Calculated properties

r2SCAN predicts that Fe6Ge2B in P-62m, hexagonal has an average volume per atom of 11.4 A^3/atom.
r2SCAN+rVV10 gives Hf5Ge3 in P63/mcm, hexagonal a shear modulus of 85 GPa and an E of 214 GPa.
the Boltzmann equation for a metal (on r2SCAN's electron-phonon coupling, with PBEsol's spin-orbit correction) gives IrHgIn3 in Pm-3m, cubic a r2SCAN electron mean free path at 300 K, including any spin-orbit correction of 9.2 nm, a phonon contribution to the electrical resistivity at 300 K of 60.23 μΩ·cm, a r2SCAN square-wire resistivity ρ (w = 8 nm, T = 300 K, any SOC correction included) of 104.8 μΩ·cm, an electron Drude lifetime τ_D at T = 300 K from r2SCAN, with spin–orbit correction if any of 12.4 fs, a resistivity anisotropy ρ_max/ρ_min (r2SCAN, with any spin-orbit correction) of 1.00 and an electrical resistivity due to phonon scattering at 300 K in the direction of highest conductivity (r²SCAN plus any spin-orbit coupling correction) of 60.23 μΩ·cm.
HSE06 gives MnAs2Se4 in C2/m, monoclinic a computed minimum direct energy gap of 1.38 eV and a computed band gap with SOC of 1.20 eV.
r2SCAN predicts that scandium tellurite (Sc2(TeO3)3) in P21/c, monoclinic has a net magnetization of 0.00 Bohr magnetons per atom.
r2SCAN gives the (010) surface of Mn2FeGe3 in Cmmm an E_vac − E_F of 4.56 eV.
r2SCAN predicts that ScHf3(201) surface in Cmcm, orthorhombic has a surface energy σ of 2.06 J/m².
r2SCAN gives TaNi9Sb2 in P4/mmm, tetragonal an average volume per atom of 12.4 A^3/atom.
G0W0 from r2SCAN predicts that Ag2HgSnTe2S2 in C2, monoclinic has an electron complexity factor (G0W0) of 0.8, a G₀W₀ conduction-band effective mass in the light-mass direction of 0.06 m_0, a largest principal electron effective mass (G₀W₀) of 0.10 m_0, an assured electron complexity factor (G0W0) of 0.8 and an assured electron density-of-states effective mass (G0W0) of 0.07 m_0.
PBEsol predicts that LiNbO3-type ZnSnO3 in R3c has a maximum longitudinal piezoelectric stress coefficient of 0.78 C m⁻², a piezoelectric charge coefficient d_33 along the direction of its maximum of 3.2 pC/N, a piezoelectric voltage coefficient g_33 along the direction of its maximum of 21.9 mV m/N, a maximum shear-mode piezoelectric charge coefficient of 6.0 pC/N, a hydrostatic piezoelectric coefficient d_h of 3.63 pC/N and a maximum thickness-extensional electromechanical coupling k_t² of 1.4 %.
PBE0 predicts that ordered Sr0.8Ca0.2O in R-3m, rhombohedral has a ΔH_f of -2.82 eV/atom.
r2SCAN+U predicts that NaNi2IO6 in R-3 has a ρ of 4.67 g/cm^3 and a formation energy ΔE_cp relative to the most competing phases of -48 meV/atom.
BSE on r2SCAN predicts that Sr3InRhO6 in R-3c has an O K-edge XLD of 1.70 Mb and a BSE depth of the lowest-energy O K-edge XAS peak below the CBM of 1.5 eV.
Boltzmann equation in r2SCAN predicts that La3In5O12 in Ia-3d, cubic has a mean relative phonon linewidth at 300 K (BTE, r2SCAN) of 2.49 %.
r2SCAN+U predicts that FeAlTeO6 in P-31c, trigonal has a largest local moment of 4.11 μ_B, a magnetization of 0.00 T and an E(lowest non-FM order) − E(FM) of -20 meV per magnetic atom.
r2SCAN+U gives CuCrTeO6 in P21, monoclinic a bulk modulus B_0 of 185 GPa.